{"formula": "CuAu3GaAl", "sg": "P21/m, No. 11", "xc": "r2SCAN meta-GGA", "worst-axis resistivity scaling figure of merit ρ0 × λ [×10⁻¹⁶ Ω m²]": 17.0}
{"formula": "Pd8Cu2S", "sg": "Immm, No. 71", "xc": "r2SCAN meta-GGA", "average Bader volume per Pd atom [Å^3]": 15.6, "average Bader volume per Cu atom [Å^3]": 11.4, "average Bader volume per S atom [Å^3]": 12.8}
{"formula": "Ca2CuGa6", "sg": "P-3m1", "xc": "r2SCAN meta-GGA", "plasma frequency [eV]": 5.39, "rms electron group velocity at EF [×10⁵ m/s]": 7.37, "ρ0 × λ [×10⁻¹⁶ Ω m²]": 13.0, "plasma frequency along the direction where it is lowest [eV]": 4.67, "maximum Drude plasma frequency [eV]": 5.72, "best-axis ρλ [×10⁻¹⁶ Ω m²]": 12.0}
{"formula": "Ru2Al3", "sg": "I4/mmm, No. 139", "xc": "r2SCAN meta-GGA", "average Bader volume per Ru atom [Å^3]": 25.1, "average Bader volume per Al atom [Å^3]": 5.8}
{"formula": "SrNdAgSe2S", "sg": "Cmcm, No. 63", "xc": "r²SCAN+rVV10 shifted to the HSE06 gap", "remark": "4f levels left out", "calculated absorption edge offset above Eg [eV]": 0.49, "energy at which direct absorption first reaches 10 per micrometre [eV]": 3.23, "linear absorption coefficient (direct transitions, 589 nm) [per μm]": 0.00, "ideal PCE at 0.5 μm absorber thickness (direct transitions only) [%]": 8.5}
{"formula": "HoNi2Si2", "sg": "I4/mmm, No. 139", "xc": "r2SCAN meta-GGA", "shortest Ni–Si distance [Å]": 2.28, "shortest Ho–Si distance [Å]": 3.03}
{"formula": "Ba2MnO3", "sg": "C2/c, No. 15", "xc": "r²SCAN+U", "average Bader volume per Ba atom [Å^3]": 23.9, "average Bader volume per Mn atom [Å^3]": 11.8, "average Bader volume per O atom [Å^3]": 15.8}
{"formula": "ScCoIrSi2", "sg": "I-4m2, No. 119", "xc": "r2SCAN meta-GGA", "absorptive part of the interband relative permittivity at 0.5 eV": 37, "absorptive part of the interband relative permittivity at 0.75 eV": 37, "absorptive part of the interband relative permittivity at 1 eV": 26, "absorptive part of the interband relative permittivity at 1.25 eV": 24, "absorptive part of the interband relative permittivity at 1.5 eV": 22, "absorptive part of the interband relative permittivity at 2 eV": 15}
{"formula": "Cs4LaPm3Se8", "sg": "R-3m", "xc": "HSE06 hybrid DFT", "remark": "4f levels left out", "calculated energy gap [eV]": 2.64}
{"formula": "hafnium tin carbide (Hf2SnC)", "sg": "R3m, No. 160", "xc": "r2SCAN meta-GGA", "shortest Hf–C distance [Å]": 2.27, "shortest Hf–Sn distance [Å]": 3.07}
{"formula": "CaPd2Ge2", "sg": "I4/mmm, No. 139", "xc": "r2SCAN meta-GGA", "modulus of rigidity [GPa]": 31.0, "Young's modulus E [GPa]": 84.1, "negative ratio of transverse to axial strain": 0.35, "density ρ [g/cm³]": 7.05, "bulk modulus B [GPa]": 95.5, "universal anisotropy index A^U": 0.57}
{"formula": "K3ReO2(CN)4", "sg": "P-1, No. 2", "xc": "r2SCAN meta-GGA", "Re-site Vzz [×10²¹ V/m²]": -33.8, "asymmetry parameter η of the Re EFG tensor": 0.11, "magnitude of CQ(Re) [MHz]": 1583, "highest Re NQR frequency [MHz]": 474, "O-site Vzz [×10²¹ V/m²]": -7.09, "asymmetry parameter η of the O EFG tensor": 0.03}
{"formula": "CaYCuSe3", "sg": "Cmcm, No. 63", "xc": "r2SCAN meta-GGA", "remark": "elastically unstable", "C44 [GPa]": -1.3, "C55 [GPa]": 30.5, "C66 [GPa]": 35.0}
{"formula": "UH2Cl2", "sg": "R-3m", "xc": "r²SCAN+rVV10", "magnetic moment [μB per atom]": 0.40}
{"formula": "Rb2CdGeBr6", "sg": "R-3, No. 148", "xc": "r²SCAN+rVV10", "effective mass of electrons in the (001) plane [m0]": 0.31, "electron effective mass me* along the c direction [m0]": 0.32}
{"formula": "Cs6H5F", "sg": "C2/m, No. 12", "xc": "r²SCAN+rVV10 shifted to the HSE06 gap", "energy at which direct absorption first reaches 1 per micrometre [eV]": 3.53, "calculated absorption edge offset above Eg [eV]": 0.02, "energy at which direct absorption first reaches 10 per micrometre [eV]": 4.24, "linear absorption coefficient (direct transitions, 589 nm) [per μm]": 0.00, "ideal PCE at 0.5 μm absorber thickness (direct transitions only) [%]": 1.1}
{"formula": "Rb3AuPb4", "sg": "Pmmn, No. 59", "xc": "HSE06 hybrid DFT", "calculated minimum direct energy gap [eV]": 0.88, "calculated band gap in the presence of spin-orbit coupling [eV]": 0.72, "calculated min. direct gap (incl. SOC) [eV]": 0.83}
{"formula": "Cu2GaAlS4", "sg": "I-4", "xc": "r2SCAN meta-GGA", "bulk modulus [GPa]": 87}
{"formula": "CeAsS", "sg": "Pnma", "xc": "r2SCAN meta-GGA", "remark": "metallic, and in good metals electrons carry most of the heat", "ratio of bulk to shear moduli (K/G)": 1.45, "longitudinal speed of sound [km/s]": 4.76, "transverse wave speed cT [km/s]": 2.85, "average elastic wave velocity vm [km/s]": 3.16, "Debye temperature TD [K]": 330, "minimum lattice thermal conductivity [W/(m K)]": 0.72}
{"formula": "Pd8Sb2S", "sg": "C2/m", "xc": "r2SCAN meta-GGA", "calculated energy gap [eV]": 0.00}
{"formula": "LiScAs2O7", "sg": "C2", "xc": "r²SCAN shifted to the HSE06 gap", "refractive index n at 13° from [100] (λ = 589 nm)": 1.75, "n at 589 nm along the indicatrix axis 27° from the crystallographic c axis": 1.78, "refractive index n along [010] at λ = 589 nm": 1.79}
{"formula": "YZrFe10", "sg": "Pmmm, No. 47", "xc": "r²SCAN + spin-orbit coupling", "MAE per unit volume [MJ/m³]": 0.27, "magnetocrystalline energy [meV per magnetic atom]": 0.029, "anisotropy field [T]": 0.43, "κ (magnetic hardness)": 0.37, "upper limit of the energy product [kJ/m³]": 392, "spin part of the magnetisation [T]": 1.58}
{"formula": "Ca2AuP", "sg": "Fm-3m, No. 225", "xc": "r2SCAN meta-GGA", "dE_g/dP [meV/GPa]": -19.7, "calculated bandgap volume deformation potential αV [eV]": 1.16, "bulk modulus B [GPa]": 58.7}
{"formula": "CsNaPtF6", "sg": "P312, No. 149", "xc": "r²SCAN shifted to the HSE06 gap + spin-orbit coupling", "energy at which direct absorption first reaches 1 per micrometre [eV]": 5.49, "calculated absorption edge offset above Eg [eV]": 0.72, "energy at which direct absorption first reaches 10 per micrometre [eV]": 7.66, "linear absorption coefficient (direct transitions, 589 nm) [per μm]": 0.00, "ideal PCE at 0.5 μm absorber thickness (direct transitions only) [%]": 0.0}
{"formula": "Cs3NiCl5", "sg": "P-1, No. 2", "xc": "r²SCAN+U+rVV10 shifted to the HSE06 gap", "n at 589 nm along the indicatrix axis 31° from the crystallographic c axis": 1.67, "refractive index for 589 nm light polarised parallel to the a-axis": 1.67, "index of refraction at 589 nm along a principal axis tilted 46° from b": 1.70}
{"formula": "Sc5Ir6Ga", "sg": "Immm", "xc": "r2SCAN meta-GGA", "orbital-resolved DOS at EF for Sc 3d (eV⁻¹ per Sc atom)": 0.034, "orbital-resolved DOS at EF for Ir 5d (eV⁻¹ per Ir atom)": 0.11, "orbital-resolved DOS at EF for Ga 4s (eV⁻¹ per Ga atom)": 0.003, "orbital-resolved DOS at EF for Ga 4p (eV⁻¹ per Ga atom)": 0.13}
{"formula": "TbTeI", "sg": "Pmmn, No. 59", "xc": "r²SCAN+rVV10 shifted to the HSE06 gap", "remark": "4f levels left out", "calculated absorption edge offset above Eg [eV]": 0.76, "energy at which direct absorption first reaches 10 per micrometre [eV]": 2.94, "linear absorption coefficient (direct transitions, 589 nm) [per μm]": 0.00, "ideal PCE at 0.5 μm absorber thickness (direct transitions only) [%]": 6.2}
{"formula": "Ti6Rh7Ga16", "sg": "Fm-3m, No. 225", "xc": "r2SCAN meta-GGA", "number of electrons in occupied 4p states per Ga atom": 2.2, "centre of gravity of the occupied Ga 4p states with respect to the Fermi energy [eV]": -3.68}
{"formula": "RbGdMnS3", "sg": "Cmcm, No. 63", "xc": "r2SCAN meta-GGA", "average spin moment ms per Gd site including the moments it induces [Bohr magnetons]": 6.98, "average spin moment ms per Mn site including the moments it induces [Bohr magnetons]": 4.85}
{"formula": "PaCrAl", "sg": "C2/m, No. 12", "xc": "r2SCAN meta-GGA", "real part of the relative permittivity at 633 nm": 0.26, "imaginary part of the relative permittivity at 633 nm": 26}
{"formula": "Na2MgThTe4", "sg": "P2/m", "xc": "r²SCAN+rVV10", "V/N [Å^3/atom]": 31.2}
{"formula": "SrHg2", "sg": "Imma, No. 74", "xc": "r2SCAN meta-GGA", "unscreened Drude plasma frequency ħω_p [eV]": 4.06, "minimum unscreened ħω_p over polarizations [eV]": 3.84, "position of the lowest plasmon resonance [eV]": 2.26, "spectral width of the transmission window above the plasmon [eV]": 0.00, "−ε′/ε″ (633 nm)": 0.54, "percentage of solar radiation absorbed by an opaque slab [%]": 38}